DFT results

| crystal | symmetry | method | shortest distance from Zn to its first shell of neighbours [Å] | longest distance from Zn to its first shell of neighbours [Å] |
|---|---|---|---|---|
| monoclinic Zn$_5$S$_2$SeTe$_2$ | Cm, No. 8 | DFT-HSE06 | 2.341 | 2.659 |
| monoclinic HgZn$_2$CdSSe$_3$ | Cm, No. 8 | DFT-HSE06 | 2.407 | 2.489 |
| monoclinic Zn$_3$Al | C2/m, No. 12 | DFT-r2SCAN | 2.629 | 2.917 |